First-principles data

Calculations on orthorhombic Sc6Ir5Sn (#71) with r2SCAN yield a hyperbolic bandwidth of 0.00 eV and a ⟨ε2^inter⟩ (800–2500 nm) of 59.
Calculations on Ca5Pt3 (I4/mcm) with r2SCAN yield a hyperbolic bandwidth of 0.00 eV and a ⟨ε2^inter⟩ (800–2500 nm) of 30.